{"formula": "trigonal Zr-Co-In compound Zr3Co2In3", "sg": "P31m, no. 157", "case": "neutral cobalt vacancy (V_Co), 24-atom cell", "xc": "r2SCAN+rVV10", "DOS near E_F (about ±0.4 eV) [states/eV per atom]": 0.574}
{"formula": "monoclinic Pd-Au-In compound Pd4AuIn", "sg": "C2/m, no. 12", "case": "(010) face, 7.8 Å film", "xc": "DFT-r2SCAN", "surface energy γ [J m⁻²]": 1.53}
{"formula": "monoclinic titanium zirconium nitride TiZr2N", "sg": "C2/m, no. 12", "xc": "DFT-r2SCAN", "volume [Å^3/atom]": 16.9}
{"formula": "InSbO3", "sg": "R3m", "case": "(11-20) surface, 11.9 Å film", "xc": "DFT-PBEsol", "remark": "doubtful: the cells may differ in a second way, such as a distortion that only some of them made, so their differences needn't come from the stated change", "surface energy γ [J m⁻²]": 0.85}
{"formula": "VCu8", "sg": "I4/mmm", "xc": "DFT-r2SCAN", "remark": "not the ground state", "D_calc [g cm⁻³]": 8.659, "average nearest-neighbor distance ⟨d_NN⟩ [Å]": 2.512, "a [Å]": 7.615, "lattice parameter c [Å]": 3.699, "mean nearest-neighbour (NN) distance of copper for a coordination number of 12 [Å]": 2.562}
{"formula": "orthorhombic Cr-Fe-Al compound Cr4FeAl6", "sg": "Immm, no. 71", "xc": "MACE-MPA-0 (machine-learned potential)", "remark": "not the ground state", "max. Γ phonon freq. (computed cell) [cm^-1]": 376.4, "mixing enthalpy with respect to Immm Fe5Al6 and Immm Cr5Al6 [meV/atom]": -27.14}
{"formula": "monoclinic NbMo3S3Se5", "sg": "Cm, no. 8", "case": "bismuth-for-sulfur substitution (Bi_S) (next to 2 Mo and 1 Nb), 1 in 6", "xc": "rVV10", "remark": "doubtful: it relaxed to a cell whose proportions differ from the given one's by over 8%", "substitutional energy [eV]": 2.26}
{"formula": "orthorhombic zirconium niobium titanium germanide ZrNbTiGe2", "sg": "Cmmm, no. 65", "xc": "DFT-r2SCAN", "volume [Å^3/atom]": 17.4}
{"formula": "trigonal titanium niobium sulfide Ti3NbS8", "sg": "P-3m1, no. 164", "xc": "DFT (LDA)", "heat of formation [eV/atom]": -1.53}
{"formula": "tetragonal Cu-Ga compound CuGa5", "sg": "I4/mcm, no. 140", "case": "cobalt-for-copper substitution (Co_Cu), 1 in 4", "xc": "LAK", "remark": "doubtful: it includes the strain energy of another functional's geometry", "substitutional energy [eV]": -0.71}
{"formula": "Zn2HfSnO6", "sg": "P21/c", "xc": "WC", "calculated band-gap energy [eV]": 2.45}
{"formula": "WC-type TaN", "case": "phosphorus-for-nitrogen substitution (P_N), 1 in 18", "xc": "r2SCAN+SOC", "remark": "doubtful: it includes the strain energy of another functional's geometry", "substitutional energy [eV]": 3.12}
{"formula": "trigonal ordered Ga2.5Al0.5N2P", "sg": "P3, no. 143", "xc": "CAM-B3LYP", "calculated maximum gap around the Fermi energy [eV]": 4.230, "calculated HOMO-LUMO gap [eV]": 4.230}
{"formula": "Ir3S2Te4", "sg": "C2/m", "xc": "DFT (LDA)", "remark": "doubtful: it includes the strain energy of another functional's geometry", "heat of formation [eV/atom]": -0.36}
{"formula": "trigonal silver lead oxide Ag5Pb2O6", "sg": "P-31m, no. 162", "case": "arsenic-for-lead substitution (As_Pb), 25% As", "xc": "DFT-r2SCAN", "a [Å]": 5.975, "lattice parameter c [Å]": 6.214, "average distance from the dopant site to its 6 nearest neighbors [Å]": 1.868, "change in average atomic volume [%]": -3.354}
{"formula": "orthorhombic molybdenum bromide MoBr3", "sg": "Pmmn, no. 59", "case": "sulfur-for-bromine substitution (S_Br) (site 1 of 4), 1 in 24", "xc": "r2SCAN+rVV10", "a [Å]": 6.105, "cell parameter along the b axis [Å]": 11.36, "lattice parameter c [Å]": 6.575, "average distance from the dopant site to its 2 nearest neighbors [Å]": 2.310, "change in average atomic volume [%]": -0.822}